Computed values

ScAuO2 (P63/mmc) was studied in r2SCAN+D3(BJ)-ATM (remark: without LO-TO splitting), where its highest phonon wavenumber at q = 0 (without LO–TO splitting) equals 700 cm-1.
Within PBEsol, TaAlCu₄ (#216) (remark: without LO-TO splitting) is found to have a highest phonon wavenumber at q = 0 (without LO–TO splitting) of 377 cm-1.
Within PBEsol, W₇Cu (#12) (remark: without LO-TO splitting) is found to have a highest phonon wavenumber at q = 0 (without LO–TO splitting) of 221 cm-1.
Within PET-OMat-S (machine-learned potential), Sc₂Te (#139) ((001)-plane biaxial strain: -3%) (remark: without LO-TO splitting) is found to have a highest phonon wavenumber at q = 0 (without LO–TO splitting) of 299 cm-1.
Sc₂AuIn (#123) (pressure: 2 GPa) was studied in PET-OMat-S (machine-learned potential) (remark: without LO-TO splitting), where its highest phonon wavenumber at q = 0 (without LO–TO splitting) equals 225 cm-1.
BeCdSe₂ (#26) was studied in PET-OMat-S (machine-learned potential) (remark: without LO-TO splitting), where its highest phonon wavenumber at q = 0 (without LO–TO splitting) equals 504 cm-1.
Within PBEsol, CaPt₂Ge₂ (#139) (remark: without LO-TO splitting) is found to have a highest phonon wavenumber at q = 0 (without LO–TO splitting) of 249 cm-1.
Within PBEsol, Ta₂AgCu (#99) (remark: without LO-TO splitting) is found to have a highest phonon wavenumber at q = 0 (without LO–TO splitting) of 182 cm-1.